PBE predicts that a nanosheet of InS (indium sulfide) has a calculated smallest direct gap of 2.061 eV.